Relaxed structures from a DFT study of Si3H8 adsorbed on Ni/Si-terminated NiSi(111) precovered with 8.6 CO per nm²

They can include metastable forms and reference structures, such as a clean host or a free molecule. Learned potentials proposed many of the starting structures, and made any amorphous part.

A slab (C10H8Ni42O10Si51), relaxed in rev-vdW-DF2 with the first 51 atoms held:
121
Lattice="12.2077 0 0 -3.6401 9.4845 0 0 0 27.5" pbc="T T F"
Si 10.925 0.632 6
Si 5.643 3.794 6
Si 0.36 6.955 6
Ni 10.224 2.833 6.214
Ni 4.942 5.995 6.214
Ni -0.341 9.156 6.214
Si 5.426 0.475 6.349
Si 0.144 3.637 6.349
Si 7.069 6.798 6.349
Si 1.746 1.488 6.425
Si 8.671 4.65 6.425
Si 3.389 7.811 6.425
Ni 3.874 2.291 6.56
Ni -1.409 5.453 6.56
Ni 5.516 8.614 6.56
Si 8.455 1.331 6.774
Si 3.172 4.492 6.774
Si -2.11 7.654 6.774
Ni 6.365 2.25 7.511
Ni 1.083 5.412 7.511
Ni 8.008 8.573 7.511
Ni -0.119 1.743 7.78
Ni 6.806 4.905 7.78
Ni 1.523 8.066 7.78
Si 9.998 2.662 8.517
Si 4.716 5.824 8.517
Si -0.567 8.985 8.517
Ni 2.372 1.702 8.731
Ni 9.297 4.863 8.731
Ni 4.015 8.025 8.731
Si 6.102 0.357 8.942
Si 4.499 2.505 8.866
Si 0.82 3.518 8.942
Si -0.783 5.667 8.866
Si 7.745 6.68 8.942
Si 6.142 8.828 8.866
Ni 8.229 1.16 9.077
Ni 2.947 4.321 9.077
Ni -2.336 7.483 9.077
Si 0.603 0.2 9.291
Si 7.528 3.361 9.291
Si 2.246 6.522 9.291
Ni 10.721 1.119 10.028
Ni 5.438 4.28 10.028
Ni 0.156 7.441 10.028
Ni 4.236 0.612 10.296
Ni -1.046 3.773 10.296
Ni 5.879 6.934 10.296
Si 2.147 1.531 11.033
Si 9.072 4.692 11.033
Si 3.789 7.854 11.033
Ni 8.357 6.858 11.206
Ni 6.682 0.578 11.282
Ni 1.387 3.741 11.304
Si 8.839 1.383 11.351
Si 5.196 2.417 11.433
Si 3.561 4.553 11.377
Si -1.704 7.678 11.398
Si 6.859 8.704 11.434
Ni 2.04 6.33 11.461
Ni 7.303 3.206 11.635
Si -0.073 5.546 11.561
Ni -3.249 9.474 11.623
Si -0.295 2.236 11.874
Si 6.499 5.419 11.891
Si 1.312 8.51 11.879
Ni 9.748 3.109 12.597
Ni 4.966 8.921 12.636
Ni -0.792 9.463 12.58
Ni 3.314 2.642 12.654
Ni -1.996 5.783 12.828
Ni 4.291 6.29 12.772
Si 8.161 6.618 13.516
Si 6.458 0.34 13.608
Si 2.19 6.581 13.717
Ni 5.873 2.594 13.819
Si 1.141 3.652 13.782
Si 0.943 0.448 13.873
Si 9.514 1.154 13.886
Si 7.907 3.819 13.867
Ni 7.415 8.827 13.865
Si 4.192 4.333 14
Si -1.101 7.561 13.977
Si 3.88 1.225 14.268
Ni -0.615 2.097 14.251
Ni 6.217 5.428 14.308
Si 5.358 7.569 14.338
Ni 1.034 8.527 14.289
Si -1.545 4.239 14.407
C 8.047 0.145 14.55
Ni 0.174 5.724 14.478
C 2.778 3.237 14.592
C -2.019 8.7 15.284
O 3.074 2.148 15.469
O 4.605 8.585 15.495
C 6.19 2.385 15.56
C 9.115 4.081 15.563
C 7.375 8.627 15.641
C -0.484 2.118 16.044
C 6.28 5.544 16.095
C 1.309 8.587 16.057
C -0.053 5.772 16.252
O -1.984 8.732 16.482
O 6.35 2.207 16.686
O 8.826 4.076 16.716
H 3.146 5.505 16.682
O 7.407 8.508 16.785
O -0.357 2.157 17.183
O 6.316 5.665 17.235
O 1.547 8.631 17.178
O -0.201 5.797 17.392
H 1.89 3.812 17.867
H 4.306 3.858 18.021
Si 3.081 4.707 17.959
H 4.569 8.507 18.276
Si 4.612 7.862 19.622
H 1.603 6.844 19.744
Si 2.955 6.205 19.761
H 5.962 7.26 19.826
H 4.383 8.903 20.667
H 3.092 5.438 21.039

A slab (C10H8Ni42O10Si51), relaxed in rev-vdW-DF2 with the first 51 atoms held:
121
Lattice="12.2077 0 0 -3.6401 9.4845 0 0 0 27.5" pbc="T T F"
Si 10.925 0.632 6
Si 5.643 3.794 6
Si 0.36 6.955 6
Ni 10.224 2.833 6.214
Ni 4.942 5.995 6.214
Ni -0.341 9.156 6.214
Si 5.426 0.475 6.349
Si 0.144 3.637 6.349
Si 7.069 6.798 6.349
Si 1.746 1.488 6.425
Si 8.671 4.65 6.425
Si 3.389 7.811 6.425
Ni 3.874 2.291 6.56
Ni -1.409 5.453 6.56
Ni 5.516 8.614 6.56
Si 8.455 1.331 6.774
Si 3.172 4.492 6.774
Si -2.11 7.654 6.774
Ni 6.365 2.25 7.511
Ni 1.083 5.412 7.511
Ni 8.008 8.573 7.511
Ni -0.119 1.743 7.78
Ni 6.806 4.905 7.78
Ni 1.523 8.066 7.78
Si 9.998 2.662 8.517
Si 4.716 5.824 8.517
Si -0.567 8.985 8.517
Ni 2.372 1.702 8.731
Ni 9.297 4.863 8.731
Ni 4.015 8.025 8.731
Si 6.102 0.357 8.942
Si 4.499 2.505 8.866
Si 0.82 3.518 8.942
Si -0.783 5.667 8.866
Si 7.745 6.68 8.942
Si 6.142 8.828 8.866
Ni 8.229 1.16 9.077
Ni 2.947 4.321 9.077
Ni -2.336 7.483 9.077
Si 0.603 0.2 9.291
Si 7.528 3.361 9.291
Si 2.246 6.522 9.291
Ni 10.721 1.119 10.028
Ni 5.438 4.28 10.028
Ni 0.156 7.441 10.028
Ni 4.236 0.612 10.296
Ni -1.046 3.773 10.296
Ni 5.879 6.934 10.296
Si 2.147 1.531 11.033
Si 9.072 4.692 11.033
Si 3.789 7.854 11.033
Ni 8.364 6.869 11.204
Ni 6.693 0.589 11.277
Ni 1.395 3.735 11.275
Si 8.852 1.389 11.355
Si 5.218 2.422 11.424
Si 3.568 4.564 11.367
Si -1.701 7.692 11.407
Si 6.863 8.704 11.431
Si -0.129 5.545 11.499
Ni 7.323 3.208 11.631
Ni 1.988 6.315 11.554
Ni -3.247 9.474 11.611
Si -0.317 2.213 11.84
Si 6.543 5.424 11.874
Si 1.313 8.546 11.865
Ni 3.33 2.636 12.624
Ni 9.774 3.115 12.601
Ni 4.981 8.937 12.64
Ni -0.768 9.479 12.579
Ni 4.386 6.313 12.713
Ni -2.001 5.789 12.839
Si 8.181 6.631 13.523
Si 6.509 0.389 13.614
Si 1.2 3.477 13.64
Si 2.442 6.88 13.719
Ni 5.941 2.637 13.826
Si 0.979 0.418 13.859
Si 9.551 1.166 13.895
Si 7.97 3.867 13.856
Si 4.247 4.337 13.925
Ni 7.449 8.839 13.875
Ni 0.419 5.678 13.983
Si -1.028 7.551 13.964
Ni -0.567 2.096 14.247
Si 3.932 1.276 14.263
Ni 6.248 5.432 14.31
Si 5.424 7.582 14.332
Ni 1.068 8.612 14.304
Si -1.476 4.27 14.403
C 8.089 0.161 14.565
C 2.818 3.277 14.553
C -1.966 8.681 15.28
O 3.122 2.209 15.453
C 9.137 4.133 15.533
O 4.648 8.586 15.491
C 6.225 2.407 15.57
C 0.946 5.509 15.677
C 7.41 8.653 15.655
C -0.286 2.14 16.023
C 6.18 5.497 16.105
C 1.208 8.623 16.091
O -1.946 8.753 16.476
O 6.347 2.219 16.699
O 8.792 4.159 16.673
O 1.334 5.349 16.75
O 7.432 8.535 16.8
O 0.018 2.204 17.126
H -1.401 5.917 17.081
O 6.071 5.557 17.245
O 1.371 8.657 17.225
H 9.463 1.784 18.014
Si -1.816 6.134 18.504
H 8.966 6.579 18.5
H -0.96 7.227 19.055
Si 9.206 2.411 19.346
H 7.792 2.886 19.384
H -0.118 3.73 19.685
Si -1.537 4.193 19.799
H 9.386 1.357 20.39
H -1.76 4.593 21.226

A slab (C10H8Ni42O10Si51), relaxed in rev-vdW-DF2 with the first 51 atoms held:
121
Lattice="12.2077 0 0 -3.6401 9.4845 0 0 0 27.5" pbc="T T F"
Si 10.925 0.632 6
Si 5.643 3.794 6
Si 0.36 6.955 6
Ni 10.224 2.833 6.214
Ni 4.942 5.995 6.214
Ni -0.341 9.156 6.214
Si 5.426 0.475 6.349
Si 0.144 3.637 6.349
Si 7.069 6.798 6.349
Si 1.746 1.488 6.425
Si 8.671 4.65 6.425
Si 3.389 7.811 6.425
Ni 3.874 2.291 6.56
Ni -1.409 5.453 6.56
Ni 5.516 8.614 6.56
Si 8.455 1.331 6.774
Si 3.172 4.492 6.774
Si -2.11 7.654 6.774
Ni 6.365 2.25 7.511
Ni 1.083 5.412 7.511
Ni 8.008 8.573 7.511
Ni -0.119 1.743 7.78
Ni 6.806 4.905 7.78
Ni 1.523 8.066 7.78
Si 9.998 2.662 8.517
Si 4.716 5.824 8.517
Si -0.567 8.985 8.517
Ni 2.372 1.702 8.731
Ni 9.297 4.863 8.731
Ni 4.015 8.025 8.731
Si 6.102 0.357 8.942
Si 4.499 2.505 8.866
Si 0.82 3.518 8.942
Si -0.783 5.667 8.866
Si 7.745 6.68 8.942
Si 6.142 8.828 8.866
Ni 8.229 1.16 9.077
Ni 2.947 4.321 9.077
Ni -2.336 7.483 9.077
Si 0.603 0.2 9.291
Si 7.528 3.361 9.291
Si 2.246 6.522 9.291
Ni 10.721 1.119 10.028
Ni 5.438 4.28 10.028
Ni 0.156 7.441 10.028
Ni 4.236 0.612 10.296
Ni -1.046 3.773 10.296
Ni 5.879 6.934 10.296
Si 2.147 1.531 11.033
Si 9.072 4.692 11.033
Si 3.789 7.854 11.033
Ni 8.337 6.861 11.248
Ni 6.697 0.589 11.28
Si 8.847 1.371 11.328
Ni 1.394 3.732 11.285
Si 5.215 2.42 11.415
Si 3.569 4.565 11.355
Si -1.718 7.67 11.387
Si 6.887 8.705 11.444
Si -0.114 5.528 11.547
Ni 7.32 3.202 11.634
Ni 2.015 6.319 11.567
Ni -3.225 9.477 11.612
Si -0.305 2.211 11.817
Si 1.329 8.551 11.835
Si 6.522 5.406 11.871
Ni 9.763 3.098 12.545
Ni 3.326 2.635 12.621
Ni 4.994 8.918 12.62
Ni -0.746 9.474 12.553
Ni 4.363 6.311 12.736
Ni -2.038 5.771 12.839
Si 6.535 0.358 13.619
Si 1.155 3.485 13.707
Si 9.518 1.167 13.82
Ni 5.946 2.618 13.806
Si 8.238 6.636 13.803
Si 1.043 0.427 13.884
Si 7.989 3.85 13.859
Si 4.222 4.314 13.897
Si 2.432 6.719 13.926
Si -1.019 7.555 13.886
Ni 7.498 8.885 13.864
Ni 0.299 5.668 14.108
Si 3.948 1.253 14.236
Ni -0.599 1.998 14.182
Si -1.462 4.166 14.335
Ni 6.218 5.361 14.302
Si 5.569 7.575 14.285
Ni 1.108 8.578 14.252
C 8.116 0.127 14.552
C 2.806 3.248 14.561
C -1.827 8.708 15.244
O 3.134 2.172 15.439
C 9.208 3.923 15.509
O 4.756 8.553 15.464
H 7.361 8.72 15.501
C 6.12 2.383 15.561
H -0.55 2.342 15.705
C 2.899 6.303 15.695
C 8.605 6.561 15.68
C 0.175 5.59 15.896
C 1.218 8.678 16.039
Si 11.203 0.724 16.137
C 6.097 5.297 16.089
O -1.649 8.733 16.436
O 6.132 2.211 16.7
O 8.963 3.74 16.666
O 3.146 6.105 16.804
O 8.828 6.631 16.807
H 0.257 0.5 16.897
O 0.138 5.475 17.043
O 6.041 5.221 17.233
O 1.409 8.767 17.168
H 8.195 1.189 17.335
Si 9.563 0.883 17.813
H 4.918 7.439 18.513
H 10.082 1.998 18.666
H 7.295 7.717 18.966
Si 5.954 8.367 19.045
H 5.649 8.679 20.473

A slab (C10H8Ni42O10Si51), relaxed in rev-vdW-DF2 with the first 51 atoms held:
121
Lattice="12.2077 0 0 -3.6401 9.4845 0 0 0 27.5" pbc="T T F"
Si 10.925 0.632 6
Si 5.643 3.794 6
Si 0.36 6.955 6
Ni 10.224 2.833 6.214
Ni 4.942 5.995 6.214
Ni -0.341 9.156 6.214
Si 5.426 0.475 6.349
Si 0.144 3.637 6.349
Si 7.069 6.798 6.349
Si 1.746 1.488 6.425
Si 8.671 4.65 6.425
Si 3.389 7.811 6.425
Ni 3.874 2.291 6.56
Ni -1.409 5.453 6.56
Ni 5.516 8.614 6.56
Si 8.455 1.331 6.774
Si 3.172 4.492 6.774
Si -2.11 7.654 6.774
Ni 6.365 2.25 7.511
Ni 1.083 5.412 7.511
Ni 8.008 8.573 7.511
Ni -0.119 1.743 7.78
Ni 6.806 4.905 7.78
Ni 1.523 8.066 7.78
Si 9.998 2.662 8.517
Si 4.716 5.824 8.517
Si -0.567 8.985 8.517
Ni 2.372 1.702 8.731
Ni 9.297 4.863 8.731
Ni 4.015 8.025 8.731
Si 6.102 0.357 8.942
Si 4.499 2.505 8.866
Si 0.82 3.518 8.942
Si -0.783 5.667 8.866
Si 7.745 6.68 8.942
Si 6.142 8.828 8.866
Ni 8.229 1.16 9.077
Ni 2.947 4.321 9.077
Ni -2.336 7.483 9.077
Si 0.603 0.2 9.291
Si 7.528 3.361 9.291
Si 2.246 6.522 9.291
Ni 10.721 1.119 10.028
Ni 5.438 4.28 10.028
Ni 0.156 7.441 10.028
Ni 4.236 0.612 10.296
Ni -1.046 3.773 10.296
Ni 5.879 6.934 10.296
Si 2.147 1.531 11.033
Si 9.072 4.692 11.033
Si 3.789 7.854 11.033
Ni 1.42 3.712 11.232
Ni 8.364 6.877 11.197
Ni 6.679 0.591 11.265
Si 8.844 1.407 11.328
Si 3.57 4.543 11.383
Si -1.72 7.68 11.374
Si 5.163 2.412 11.493
Si -0.096 5.529 11.485
Si 6.896 8.714 11.466
Ni 0.414 0.022 11.649
Ni 7.287 3.187 11.633
Ni 2.026 6.316 11.56
Si -0.316 2.223 11.84
Si 1.34 8.543 11.828
Si 6.591 5.412 11.857
Ni 9.753 3.126 12.589
Ni 4.494 6.335 12.57
Ni 4.964 8.962 12.588
Ni -0.781 9.447 12.561
Ni 3.278 2.704 12.809
Ni -2.005 5.728 12.789
Si 8.211 6.704 13.503
Si 6.476 0.38 13.626
Si 9.519 1.184 13.819
Ni 0.535 5.704 13.831
Si 2.579 6.734 13.818
Si -0.961 7.476 13.804
Si 1.339 3.418 13.86
Si 7.894 3.775 13.871
Ni 7.562 8.933 13.947
Ni 5.757 2.629 13.958
Si 4.222 4.447 13.958
Si 1.176 0.429 14.117
Si 3.915 1.12 14.235
Ni -0.603 2.057 14.199
Ni 6.321 5.464 14.244
Si 5.589 7.618 14.226
Ni 1.129 8.414 14.195
C 8.097 0.136 14.501
Si -1.468 4.259 14.454
C -2.18 8.069 15.186
C 3.268 5.586 15.274
O 4.74 8.55 15.404
C 9.103 4.083 15.539
H 7.381 8.626 15.524
C -0.24 5.374 15.555
C 2.699 0.928 15.686
H -0.771 2.343 15.738
C 5.852 2.534 15.741
C 1.632 3.343 15.748
C 6.363 5.604 16.031
C 1.337 8.403 15.988
Si 11.182 0.675 16.122
O -2.405 7.749 16.313
O 3.269 5.718 16.465
O 8.827 4.125 16.693
O -0.091 5.694 16.681
H 0.23 0.503 16.903
O 2.645 0.809 16.862
O 5.854 2.437 16.888
O 1.709 3.445 16.89
H 8.188 1.371 17.018
O 1.563 8.45 17.109
O 6.396 5.738 17.169
Si 9.438 0.927 17.686
H 4.552 7.553 18.339
H 9.964 2.052 18.525
Si 5.466 8.508 19.021
H 6.78 7.864 19.31
H 4.853 8.972 20.301

A slab (C10H8Ni42O10Si51), relaxed in rev-vdW-DF2 with the first 51 atoms held:
121
Lattice="12.2077 0 0 -3.6401 9.4845 0 0 0 27.5" pbc="T T F"
Si 10.925 0.632 6
Si 5.643 3.794 6
Si 0.36 6.955 6
Ni 10.224 2.833 6.214
Ni 4.942 5.995 6.214
Ni -0.341 9.156 6.214
Si 5.426 0.475 6.349
Si 0.144 3.637 6.349
Si 7.069 6.798 6.349
Si 1.746 1.488 6.425
Si 8.671 4.65 6.425
Si 3.389 7.811 6.425
Ni 3.874 2.291 6.56
Ni -1.409 5.453 6.56
Ni 5.516 8.614 6.56
Si 8.455 1.331 6.774
Si 3.172 4.492 6.774
Si -2.11 7.654 6.774
Ni 6.365 2.25 7.511
Ni 1.083 5.412 7.511
Ni 8.008 8.573 7.511
Ni -0.119 1.743 7.78
Ni 6.806 4.905 7.78
Ni 1.523 8.066 7.78
Si 9.998 2.662 8.517
Si 4.716 5.824 8.517
Si -0.567 8.985 8.517
Ni 2.372 1.702 8.731
Ni 9.297 4.863 8.731
Ni 4.015 8.025 8.731
Si 6.102 0.357 8.942
Si 4.499 2.505 8.866
Si 0.82 3.518 8.942
Si -0.783 5.667 8.866
Si 7.745 6.68 8.942
Si 6.142 8.828 8.866
Ni 8.229 1.16 9.077
Ni 2.947 4.321 9.077
Ni -2.336 7.483 9.077
Si 0.603 0.2 9.291
Si 7.528 3.361 9.291
Si 2.246 6.522 9.291
Ni 10.721 1.119 10.028
Ni 5.438 4.28 10.028
Ni 0.156 7.441 10.028
Ni 4.236 0.612 10.296
Ni -1.046 3.773 10.296
Ni 5.879 6.934 10.296
Si 2.147 1.531 11.033
Si 9.072 4.692 11.033
Si 3.789 7.854 11.033
Ni 8.355 6.857 11.203
Ni 6.683 0.577 11.284
Ni 1.387 3.745 11.307
Si 8.839 1.384 11.352
Si 5.201 2.417 11.43
Si 3.564 4.555 11.38
Si -1.707 7.676 11.397
Si 6.857 8.703 11.436
Si -0.075 5.548 11.549
Ni 2.041 6.329 11.464
Ni 7.304 3.207 11.637
Ni -3.251 9.473 11.62
Si -0.292 2.238 11.876
Si 6.497 5.42 11.895
Si 1.312 8.508 11.88
Ni 3.321 2.64 12.645
Ni 9.749 3.11 12.598
Ni 4.965 8.92 12.64
Ni -0.794 9.46 12.575
Ni -1.995 5.782 12.826
Ni 4.287 6.288 12.781
Si 8.163 6.622 13.514
Si 6.457 0.335 13.61
Si 2.177 6.575 13.72
Ni 5.872 2.591 13.824
Si 1.13 3.674 13.774
Si 0.939 0.446 13.866
Si 9.512 1.157 13.889
Si 7.906 3.82 13.869
Ni 7.41 8.828 13.867
Si 4.195 4.327 14.013
Si -1.104 7.559 13.973
Ni -0.612 2.101 14.249
Si 3.876 1.222 14.258
Ni 6.223 5.434 14.314
Si 5.355 7.571 14.344
Ni 1.027 8.527 14.29
Si -1.539 4.244 14.409
Ni 0.168 5.737 14.517
C 8.046 0.145 14.552
C 2.767 3.231 14.567
C -2.032 8.694 15.276
O 3.043 2.139 15.446
O 4.604 8.588 15.502
C 6.201 2.369 15.561
C 9.121 4.06 15.563
C 7.362 8.661 15.646
C -0.436 2.13 16.038
C 6.343 5.572 16.099
C 1.266 8.614 16.062
C -0.115 5.818 16.286
O -2.006 8.722 16.474
O 6.37 2.176 16.684
O 8.839 4.023 16.718
O 7.388 8.572 16.793
H 4.271 4.069 16.956
H 1.905 4.234 17.148
O -0.264 2.181 17.17
O 6.443 5.721 17.232
O 1.463 8.683 17.19
O -0.321 5.881 17.415
Si 3.16 4.146 17.956
H 3.776 7.251 18.23
H 2.907 0.998 18.378
Si 3.148 2.188 19.244
Si 3.453 6.134 19.17
H 4.466 2.045 19.932
H 2.211 6.477 19.923
H 4.583 5.98 20.133
H 2.072 2.274 20.275

A slab (C10H8Ni42O10Si51), relaxed in rev-vdW-DF2 with the first 51 atoms held:
121
Lattice="12.2077 0 0 -3.6401 9.4845 0 0 0 30" pbc="T T F"
Si 10.925 0.632 6
Si 5.643 3.794 6
Si 0.36 6.955 6
Ni 10.224 2.833 6.214
Ni 4.942 5.995 6.214
Ni -0.341 9.156 6.214
Si 5.426 0.475 6.349
Si 0.144 3.637 6.349
Si 7.069 6.798 6.349
Si 1.746 1.488 6.425
Si 8.671 4.65 6.425
Si 3.389 7.811 6.425
Ni 3.874 2.291 6.56
Ni -1.409 5.453 6.56
Ni 5.516 8.614 6.56
Si 8.455 1.331 6.774
Si 3.172 4.492 6.774
Si -2.11 7.654 6.774
Ni 6.365 2.25 7.511
Ni 1.083 5.412 7.511
Ni 8.008 8.573 7.511
Ni -0.119 1.743 7.78
Ni 6.806 4.905 7.78
Ni 1.523 8.066 7.78
Si 9.998 2.662 8.517
Si 4.716 5.824 8.517
Si -0.567 8.985 8.517
Ni 2.372 1.702 8.731
Ni 9.297 4.863 8.731
Ni 4.015 8.025 8.731
Si 6.102 0.357 8.942
Si 4.499 2.505 8.866
Si 0.82 3.518 8.942
Si -0.783 5.667 8.866
Si 7.745 6.68 8.942
Si 6.142 8.828 8.866
Ni 8.229 1.16 9.077
Ni 2.947 4.321 9.077
Ni -2.336 7.483 9.077
Si 0.603 0.2 9.291
Si 7.528 3.361 9.291
Si 2.246 6.522 9.291
Ni 10.721 1.119 10.028
Ni 5.438 4.28 10.028
Ni 0.156 7.441 10.028
Ni 4.236 0.612 10.296
Ni -1.046 3.773 10.296
Ni 5.879 6.934 10.296
Si 2.147 1.531 11.033
Si 9.072 4.692 11.033
Si 3.789 7.854 11.033
Ni 1.438 3.701 11.184
Ni 6.699 0.568 11.29
Ni 8.337 6.916 11.292
Si -1.717 7.716 11.345
Si 8.856 1.367 11.394
Si 3.568 4.522 11.371
Si -0.062 5.54 11.428
Si 5.19 2.385 11.515
Si 6.87 8.737 11.455
Ni 0.396 0.044 11.63
Ni 7.311 3.16 11.621
Ni 2.023 6.319 11.613
Si 6.61 5.38 11.776
Si 1.337 8.545 11.844
Si -0.371 2.253 11.876
Ni 4.471 6.301 12.521
Ni -1.942 5.79 12.626
Ni -0.801 9.443 12.584
Ni 9.69 3.119 12.655
Ni 5.015 8.918 12.663
Ni 3.287 2.621 12.808
Si 1.283 3.503 13.496
Si 6.438 0.389 13.66
Si 8.086 6.649 13.679
Si 1.036 0.653 13.884
Si 4.217 4.408 13.911
Ni 0.525 5.695 13.856
Si 2.642 6.727 13.881
Si -1.043 7.498 13.881
Ni 7.533 8.952 13.856
Si 7.846 3.6 14.009
Ni 6.333 5.262 14.001
Ni 5.653 2.591 14.071
Si 9.467 1.246 14.175
Ni 1.057 8.395 14.228
Si 3.831 1.094 14.34
Ni -0.612 2.285 14.276
Si -1.504 4.414 14.292
Si 5.564 7.43 14.309
C 4.409 9.474 14.496
C 9.714 6.472 14.556
C 3.366 5.478 15.309
O 4.674 8.447 15.42
O 9.957 5.418 15.476
C 2.296 0.951 15.552
C 8.651 2.48 15.565
C 0.488 5.514 15.635
C 7.822 8.738 15.604
C 5.625 2.635 15.868
C 1.24 8.474 16.017
C -0.549 2.385 16.072
O 3.329 5.465 16.502
O 2.039 0.958 16.71
O 8.593 2.573 16.742
O 7.974 8.578 16.734
O 0.512 5.403 16.78
O 5.618 2.65 17.017
O 1.42 8.563 17.145
O -0.545 2.462 17.215
H 6.454 5.821 18.63
H 8.876 5.921 18.71
Si 7.655 5.493 19.461
H 7.708 4.012 19.645
H 7.345 8.034 21.348
Si 7.504 6.56 21.547
H 4.426 5.941 22.008
H 8.77 6.335 22.313
Si 5.687 5.734 22.781
H 5.855 4.27 23.02
H 5.557 6.424 24.099
